| Crystal | Symmetry | Method | Result |
|---|---|---|---|
| orthorhombic SrMgIn<sub>4</sub>Pd<sub>2</sub> intermetallic | Immm | r²SCAN | average distance between In and its 2 nearest neighbours 2.772 angstrom |
| monoclinic ordered RuAl<sub>1.75</sub>In<sub>1.25</sub> | Cm | r²SCAN | average distance between In and its 2 nearest neighbours 2.630 angstrom; average distance between Al and its 2 nearest neighbours 2.554 angstrom |